Calculated properties

Compound & Symmetry & Case & Functional & Remark & Result \\
\hline
FeHgSn₂ & P1, no. 1 & - & r²SCAN & - & ΔHf 0.1 eV atom⁻¹ \\
BNiO₄Y & Pnma, no. 62 & - & r2SCAN+U & - & highest magnetic moment on any atom 1.68 μ_B; magnetization 0.00 T; ferromagnetic stabilization energy relative to the lowest competing magnetic order -1 meV per magnetic atom \\
ScMo3O6 & Ia-3 & - & r2SCAN+U & - & highest magnetic moment on any atom 1.72 μ_B; magnetization 0.00 T; ferromagnetic stabilization energy relative to the lowest competing magnetic order -46 meV per magnetic atom \\
V5Tc5O24 & P21212 & - & HSE06 & - & calculated band gap 1.5 eV \\
O₅Y₂Zn₂ & Pca2₁, no. 29 & - & r²SCAN & - & ρ_calc 5.41 g/cc; energy relative to the most stable decomposition products 77 meV per atom; atomization energy per atom 5.62 eV atom⁻¹ \\
Ge₄Sr & R-3m, no. 166 & - & r2SCAN+rVV10 & - & cell volume per atom 24 Å³/atom \\
C₂CoV₂ & I4/mmm, no. 139 & - & r²SCAN & - & magnetic moment per atom 0.0 μ_B/atom \\
BaMnO₂ & I-42d, no. 122 & - & r²SCAN & - & cell volume per atom 16 Å³/atom \\
BiHfLaO₅ & P-4, no. 81 & no spin & r2SCAN+rVV10 & - & ρ_calc 8.50 g/cc; atomization energy per atom 6.54 eV atom⁻¹ \\
AlSi₆ & P-3m1, no. 164 & - & r²SCAN & - & ρ_calc 2.29 g/cc; energy relative to the most stable decomposition products 58 meV per atom; atomization energy per atom 4.46 eV atom⁻¹; total density of states (TDOS) at EF 0.06 per eV per atom \\
Bi₂O₄Sn & P4mm, no. 99 & - & r2SCAN+rVV10 & - & cell volume per atom 17 Å³/atom \\
KMnTe₂ & I-4m2, no. 119 & - & r2SCANh & - & highest magnetic moment on any atom 4.33 μ_B; magnetization 0.34 T; ferromagnetic stabilization energy relative to the lowest competing magnetic order 11 meV per magnetic atom \\
Cu2Ge2O5 & P2/m & - & r²SCAN & - & cell volume per atom 10 Å³/atom \\
NbVSe4 & P63/mmc & double counting: fixed, bands: pbesol, kelvin: 600 & PBEsol+DMFT at 600 K with a fixed double counting, paramagnetic & - & Eg (DMFT, paramagnetic) 0.0 eV; DMFT mass enhancement 1.51; γ per formula unit (DMFT) 24.6 mJ/(mol K²); largest long-lived local moment along one axis in paramagnetic DMFT 0.74 μ_B; largest unscreened (instantaneous) local moment along one axis within DMFT 1.97 μ_B \\
BPt₂Ta & P-1, no. 2 & - & r²SCAN & - & ρ_calc 18.20 g/cc; energy relative to the most stable decomposition products 118 meV per atom; atomization energy per atom 6.98 eV atom⁻¹; total density of states (TDOS) at EF 0.41 per eV per atom \\
F₃Mn & C2/c, no. 15 & gap: HSE06, wavelength: 589, thickness: 500 & r2SCAN+U & - & calculated Kane energy at the minimum direct band gap 0.00 eV \\
Cu₅GaO₄ & P-1, no. 2 & - & r²SCAN & the magnetic order is undecided & highest magnetic moment on any atom 0.60 μ_B; magnetization 0.00 T; magnitude of the spin polarisation P at the Fermi energy 0.00 %; ferromagnetic stabilization energy relative to the lowest competing magnetic order -23 meV per magnetic atom \\
Sc2Ir5GaB2 & P4/mbm & - & r²SCAN & - & B0 250 GPa \\
LaTi3O6 & C2/m & - & r2SCAN+U & - & cell volume per atom 14 Å³/atom \\
AlBHfO₅ & P2₁2₁2₁, no. 19 & - & r²SCAN & - & ρ_calc 6.90 g/cc; energy relative to the most stable decomposition products 98 meV per atom; atomization energy per atom 6.97 eV atom⁻¹ \\
CuMgO₂ & C2/m, no. 12 & - & r2SCAN+U & - & magnetic moment per atom 0.0 μ_B/atom \\
ScIn2N3 & Cmc21 & - & r²SCAN & - & ΔHf -0.7 eV atom⁻¹ \\
BaF₈O₂V₂ & P-1, no. 2 & - & HSE06 & - & calculated band gap 5.6 eV \\
AlB₂MnPd₄ & P-3m1, no. 164 & - & r²SCAN & - & cell volume per atom 13 Å³/atom \\
La2MnIrN4 & I41/a & - & r²SCAN & the magnetic order is undecided & magnetic moment per atom 0.0 μ_B/atom \\
Cr₂O₁₁Ru₂ & P-1, no. 2 & - & r2SCAN+U+rVV10 & - & cell volume per atom 13 Å³/atom \\
Cr₃Sn₄Ti₈V & P-43m, no. 215 & double counting: fixed, bands: pbesol, kelvin: 600 & PBEsol+DMFT at 600 K with a fixed double counting & - & smaller of the magnetic-ion shares of the valence and conduction band edge states in DMFT, taken as 0 when no gap exists or a wide band sets it 0.00 % \\
Mn₈Nb₃Sn₄Ta & Pm-3m, no. 221 & (100) slab & PBEsol & - & surface formation energy 2.0 J m⁻² \\
Be₆C₂MgN₂ & R-3m, no. 166 & - & r²SCAN & - & B0 199 GPa \\
GaSe & P-6m2 & (11-24) surface & r2SCAN+rVV10 & - & surface formation energy 0.8 J m⁻² \\
Bi₂S₆SnZr & P2₁/m, no. 11 & - & r2SCAN+rVV10 & - & ΔHf -0.8 eV atom⁻¹ \\
ordered Sn₀.₇Ge₀.₃ & C2, no. 5 & - & r²SCAN & - & magnetic moment per atom 0.0 μ_B/atom \\